r2SCAN+SOC predicts that a (101)-oriented surface of RhPd$_{5}$ (P4/mmm) (10.6 Å film) (remark: doubtful) has a DOS within ~0.2 eV of E$_{F}$ of 1.935 states/eV per atom.
r2SCAN+D3(BJ) gives PdPtSn$_{2}$S$_{8}$ (P$\bar{1}$) a mass density of 5.328 g/cm³, an avg. NN distance r$_{NN}$ of 2.420 Å, a length of lattice vector a of 5.930 Å, a unit-cell edge length b of 7.171 Å, a cell length c of 7.171 Å and an average nearest-neighbor distance around Pd (CN = 6) of 2.406 Å.